Calculated properties

| Formula | Symmetry | Case | Functional | Remark | Result |
|---|---|---|---|---|---|
| Ir(acac)(CO)2 adsorbed on Ir(111) precovered with 5.0 C2H5 per nm² | - | 1.61 nm² cell, acac: acetylacetonate | RPBE//rev-vdW-DF2 | a rough estimate, and no saddle | energy to press the molecule through the layer, relative to the gas 3.70 eV |
| Si0.5Ge0.5 (100) (2×1) dimer-reconstructed surface, one H per dimer atom, partly Cl-substituted (0.8 Cl/nm² in place of H) | - | recoil ejection of SiCl from the surface, recoil: 8.045 eV to whole SiCl, direction: outward normal, Si-Ge bonds to surface: 3, depth of group's Si below highest atom: 1.94 Å, cell: 1.22 nm², temperature: 0 K, one trajectory | r2SCAN molecular dynamics | - | magnetic moment within the SiCl's atomic spheres (at 10.32 fs) 0.00 μB; magnetic moment within the SiCl's atomic spheres (at 23.74 fs) 0.00 μB; magnetic moment within the SiCl's atomic spheres (at 36.56 fs) 0.00 μB; magnetic moment within the SiCl's atomic spheres (at 54.16 fs) 0.10 μB; magnetic moment within the SiCl's atomic spheres (at 73.96 fs) 0.00 μB; magnetic moment within the SiCl's atomic spheres (at 98.16 fs) 0.00 μB |
| Ru | P63/mmc | ordered alloy with Te substituting for 1 of 16 Ru atoms, P-6m2 Ru15Te simulation cell, zero net charge | RPBE | - | mean lattice constant a (of the host's cell) 2.756 Å; mean lattice constant c (of the host's cell) 4.369 Å |
| bare NiSi(010), in the setting Pnma, whose b is the shortest axis | - | surface Si atom (bonded to 3 Ni, and to N of the adsorbate; 0.3 Å above the adsorbate-free surface's top heavy atom) beside intact adsorbed Ta(NtBu)(NEt2)3, coverage 0.44 per nm² | r2SCAN+rVV10 | the thin slab distorts; the surface is metastable, as it has a lower form | shortest bond length Si-Ni 2.37 Å; longest bond length Si-Ni 2.45 Å; bond length Si-N (to the adsorbate) 1.93 Å |
| aqueous conversion of [V(C2H5O7P2)(OH)(H2O)3]⁻ (octahedral, triplet, ligand bound by 2 phosphoryl O, protonated at alcohol O and phosphoryl O) to [V(C2H5O7P2)(OH)(H2O)2]⁻ (octahedral, triplet, ligand bound by 3 phosphoryl O, protonated at alcohol O and phosphoryl O) | - | balanced by liquid water; ligand, in any protonation state: 1-hydroxyethane-1,1-diphosphonate | LC-ωPBE-D3(BJ)/SMD//B3LYP-D4 with no outer waters | not checked against measurements | standard Gibbs energy change at 25 °C 0.9 kJ/mol |
| hexagonal SiC (4H, P6₃mc) containing 7.6×10²⁰ V atoms/cm³ in place of 1.56% of the Si atoms | - | neutral dopant in a periodic supercell, quasi-cubic site with 4 C neighbors, undoped r2SCAN lattice parameters, Cs site symmetry, without SOC | TASK on r2SCAN geometries | not checked against measurements; another form is close in energy, and other methods may prefer it | magnetic moment per dopant 1 μB; magnetic moment on V 1.11 μB; magnetic moment on V's neighbors -0.16 μB |
| the fourth transition state in the aqueous cleavage of the Zr-N bond of Zr(OH)3-NHZr(OH)3 (a cluster model of the oxidised surface of a nitride of Zr) by H2O2 (keeping its O-O bond) | - | 3 further explicit waters, etchant at 1 mol/L, a path on which the metal first binds the new group; at this point: Zr-N breaks and H transfer | ωB97M-V/SMD//B3LYP-D4 | - | Zr-N Wiberg bond order (bond to the leaving group) 0.05; intrinsic atomic orbital charge on the central Zr 1.70 e; intrinsic atomic orbital charge on the leaving N -0.94 e |
| rutile GeO2 | - | defect pair of a N substitutional on O and a N substitutional on O, charge +1, spin 1/2, about C1 symmetry, nucleus: Ge with 5 O at 1.84 to 1.93 Å and 1 N at 1.93 Å, 1.93 Å from the atom with the most spin | HSE06 | this charge is never the stable one; the sign means little, as η is near 1 | quadrupole coupling eQVzz/h of ⁷³Ge -27.8 MHz; field-gradient asymmetry η 0.97 |
| SiH2I2 adsorbed on Si-terminated tetragonal WSi2(112) precovered with 14.5 Si per nm² | - | 1.24 nm² cell | rev-vdW-DF2 | this method missed its lab check on clean surfaces; the surface itself rearranges; the layer rearranges into a lower form than its reference; an adsorbed state may be short-lived; the search may have missed a lower arrangement of the layer | adsorption energy (negative if bound) -0.83 eV; change in adsorption energy from the clean surface (positive if weaker) -0.20 eV |
| GaN | - | defect pair of a Fe substitutional on Ga and a Ge substitutional on Ga, charge 0, spin 2, about C1 symmetry, nucleus: Ga with 4 N at 1.94 to 1.95 Å, 3.22 Å from the atom with the most spin | r2SCAN on HSE06 geometries | the sign means little, as η is near 1 | quadrupole coupling eQVzz/h of ⁶⁹Ga -5.27 MHz |
| amorphous InGaZnO4 with 6.9 OH groups/nm² | - | surface Zn atom (bonded to 4 O; 2.6 Å below the adsorbate-free surface's top heavy atom) beside reacted Zr(NEtMe)4 (turned into C12H33N4Zr (with H from the slab, on Ga and O)), adsorbed at an areal density of 0.43/nm² | HSE06 ΔSCF on r2SCAN+rVV10 geometries | its lab check passed, but had no case like this; one small patch, and a learned potential made the glass; the surface is metastable, as it has a lower form; other products may be lower | core-level Zn 2p3/2 binding-energy shift (relative to the substrate's own line) 0.27 eV |
| HCOOH* → HCOO* + H* on Mo(110) precovered with 3.6 PF3/nm² | - | slab area 1.12 × 10⁻¹⁴ cm² per cell | r2SCAN+rVV10//rev-vdW-DF2 | the same calculation in rev-vdW-DF2 missed its lab check on clean surfaces' barriers; any barrier to entering the layer is left out | energy of the transition state relative to the gas-phase reactant -1.30 eV |
| Si2N2O | Cmc21 | Al on Si's site next to Al on Si's site, charge -1, spin 1/2, about C1 symmetry | PBEsol on HSE06 geometries | - | net spin on all the Al atoms 0.00 electrons; net spin on all the N atoms 0.90 electrons; net spin on all the O atoms 0.09 electrons; net spin on all the Si atoms 0.02 electrons |
| first intermediate in the aqueous cleavage of the Ge-Ge bond of Ge(OH)2-Ge on an edge of a ten-atom cage cut from germanium and capped with H, as on a (100) face (a cluster model of germanium) by OH⁻ | - | 3 further explicit waters, etchant at 1 mol/L, associative path; at this point: adduct | B3LYP-D4/C-PCM | - | Ge-Ge distance (bond to the leaving group) 2.463 Å |
| clean (110) surface of W | - | reaction Et* + H* → C2H6 (ligand's removal by adsorbed hydrogen; following C2H6 → Et* + H*), slab model with a 1.13 nm² lateral cell | rev-vdW-DF2//r2SCAN+rVV10 | not checked against measurements | activation barrier 1.41 eV; reverse barrier (from the adsorbed products) 0.64 eV |
| hydroxylated beta-Ga2O3 (010) surface with 5.8 terminal and 5.8 bridging OH groups per square nanometre | - | reaction O-SnBr3* + H2O → O-SnBr2(OH)* + HBr (co-reactant's ligand exchange; following O-H* + SnBr4 → O-SnBr3* + HBr; the grafted Sn is bonded to one O and two OH of the surface), slab model with a 1.37 nm² lateral cell | rev-vdW-DF2//r2SCAN+rVV10 | not checked against measurements | adsorption energy before reaction (negative if bound) -0.80 eV; reaction energy (from the separated reactants to the separated products) 0.70 eV; reaction energy (from the separated reactants to the separated products, at the best site found) 0.46 eV |
| bilayer of GaSe-type GaInSe2 (Se-In-Ga-Se from the bottom) on ZrSe2 in AbC AbbA stacking | - | stacking listed bottom to top, anions in uppercase, layers strained to a common in-plane lattice constant | optB86b-vdW | not checked against measurements; sensitive to the choice of valence shells | interlayer spacing between the facing atomic planes 3.018 Å |
| bilayer ZnBr2 on SnS2 (CdI2-type, parallel, AbC BcA) | - | stacking listed bottom to top, anions in uppercase, layers strained to a common in-plane lattice constant | HSE06-D3(BJ) on r2SCAN+rVV10 geometries | not checked against measurements; sensitive to the layer spacing, which this method didn't relax | energy relative to AbC AbC stacking 5.73 meV per unit cell |
| AlH(acac) adsorbed on Al/Cu-terminated θ-CuAl2(101) | - | acac: acetylacetonate | r2SCAN+rVV10//rev-vdW-DF2 | the same calculation in rev-vdW-DF2 missed its lab check | formation energy (against Al(s), CH4(g), H2O(g) and H2(g)) 3.11 eV |
| restructured a-Si3N4 with NH2 and NH | - | one impact of a neutral 5 eV H atom, incident along the normal, aimed at a point 0.1 Å from the highest Si atom, on a line that passes 0.60 Å from H 0.7 Å above the top and 0.66 Å from N at the top, slab at 0 K | r2SCAN molecular dynamics | one trajectory, not a mean; a learned potential made the glass | greatest recoil energy of any of the slab's H atoms 1.75 eV |
| transfer of SiI from adsorbed cyclo[CH(SiI)CHCHCHCH] to the Si-terminated HfSi(210) surface (axes b < c < a) to leave adsorbed cyclopentadienyl | - | - | harmonic transition-state theory on r2SCAN+rVV10//rev-vdW-DF2 | the same calculation in rev-vdW-DF2 missed its lab check on barriers; the saddle has no imaginary mode on a rigid slab | log10 of the forward rate constant in s⁻¹ (200 °C) 6.2; log10 of the forward rate constant in s⁻¹ (300 °C) 7.2; log10 of the forward rate constant in s⁻¹ (400 °C) 7.9; log10 of the backward rate constant in s⁻¹ (300 °C, per site at unit coverages) 5.9 |
| the reaction SiH2Cl2* → SiH2Cl* + Cl* on Ni-terminated δ-Ni2Si(100) (axes b < a < c) precovered with 2.9 CH2CHCH2 per nm² | - | 1.05 nm² cell | optB88-vdW//rev-vdW-DF2 | the same calculation in rev-vdW-DF2 missed its lab check on clean surfaces' barriers; the layer rearranges into a higher form than its reference, and a lower one may exist | activation barrier from the adsorbed reactant 0.99 eV; reverse activation barrier from the separately adsorbed products 1.22 eV; energy of the transition state relative to the gas-phase reactant -0.21 eV; energy of the transition state less that on the clean surface, both relative to the gas 0.91 eV |
| tetragonal Ru2Al3 | I4/mmm | vacancy-assisted Zn migration, replacing aluminum, with an aluminum-site vacancy as its partner | PBEsol on r2SCAN geometries | not checked against measurements | solute-vacancy binding energy (positive if they attract) -0.02 eV |
| 4H-SiC | P63mc | Rh interstitial defect, 4H polytype, charge 0, spin 1/2, about C1 symmetry, nucleus: Si with 3 C at 1.84 to 1.99 Å and 1 Rh at 2.14 Å, 2.66 Å from the atom with the most spin | HSE06 | the isotropic part lacks core polarization | isotropic ²⁹Si hyperfine coupling a -21.8 MHz; axial ²⁹Si hyperfine coupling b (A∥ = a + 2b) -4.99 MHz |
| an O vacancy holding one H in amorphous In-La oxide (In:La = 5:1) | - | Fermi level at the conduction band minimum, against ½O2 and ½H2 | r2SCAN | a learned potential made the glass; not checked against measurements | standard deviation over sites of the formation energy (charge +1) 0.27 eV |
| hexagonal La2O3 | P-3m1 | defect pair of a N substitutional on O and a missing La atom, charge +4, at a 4-fold site of O, C1 symmetry, local vibrational mode: the highest of 6 | PBEsol at r2SCAN's lattice | its lab check passed, but had no case like this | harmonic wavenumber 1439 cm-1 |
| Ga-Zn-O in the amorphous phase (Ga:Zn at. ratio 2:1) | - | Ga atom (bonded to 5 O; 2.27 Å from the defect) at interstitial H (charge +1; as a hydroxyl; nearest metals Ga at 2.3 Å, Zn at 2.6 Å, Zn at 2.6 Å, Ga at 3.0 Å and Zn at 3.3 Å) | LAK on r2SCAN geometries | such values missed their lab check; a learned potential made the glass | quadrupole coupling C_Q of ⁷¹Ga 11.7 MHz |
| wurtzite GaN co-doped with Zn (8.33% of cation sites) and Zr (8.33% of cation sites) | - | (0001) film with εxx = εyy = -2% in the film plane, one Ga40Zn4Zr4N48 SQS supercell, all dipoles reversed together via the layered hexagonal structure | r2SCAN+rVV10 | - | volume per cation site (at the transition state) 22.70 Å³; c/a ratio (at the transition state) 1.663; computed band gap (at the transition state) 2.03 eV |
| N diffusion from a deeper to a shallower site at Si/Ti-terminated TiSi(210) | - | axes b < c < a, 1.0 N atoms/nm², from its most stable site 2.15 to 4.3 Å deep to that up to 2.15 Å deep | BEEF-vdW + harmonic transition-state theory on rescaled rev-vdW-DF2 geometries and vibrations | not checked against measurements | log10 of the rate constant in s⁻¹ (200 °C) 4.5; log10 of the rate constant in s⁻¹ (300 °C) 5.9; log10 of the rate constant in s⁻¹ (400 °C) 7.0 |
| clean (01-12)-oriented α-Fe2O3 slab | - | reaction Fe(hfac)2* + Hhfac(g) → Fe(hfac)3* + H* (on O) at a top Fe atom (originally bonded to 5 O), periodic surface cell, 1.35 nm² in area | RPBE//r2SCAN+rVV10 | not checked against measurements; a state may be metastable; crowded by its periodic images | reaction energy of the ligand's uptake 0.34 eV |
| gaseous Ni(vtms)(CO)2 | - | name: dicarbonyl(vinyltrimethylsilane)nickel | binary-encounter-Bethe (BEB) theory on G0W0 levels//ωB97X-D3(BJ) | not checked against measurements | total electron-impact ionization cross section at 70 eV 28.0 Å²; total electron-impact ionization cross section at 100 eV 27.9 Å²; total electron-impact ionization cross section at 200 eV 23.2 Å²; total electron-impact ionization cross section at 500 eV 14.4 Å²; total electron-impact ionization cross section at 1000 eV 8.95 Å² |
| decomposition of adsorbed cyclo[CH2CH2CH2CHCH2CH2CHCH] to adsorbed 1,5-cyclooctadiene and adsorbed H on Rh(100) | - | cod: 1,5-cyclooctadiene | optB88-vdW//rev-vdW-DF2 | the same calculation in rev-vdW-DF2 missed its lab check | activation barrier from the adsorbed reactant 0.47 eV |